Computed values

* β-Ga2O3, magnesium at the gallium position, at the 4i position with 6 O nearest neighbours, average bond length 2.00 Å, with elemental reservoirs: r2SCAN with HSE06 band edges (remark: not checked against measurements) defect formation enthalpy with the Fermi energy at midgap -0.54 eV, q minimizing the formation energy E_f(q) at EF = Eg/2 above the VBM -1 e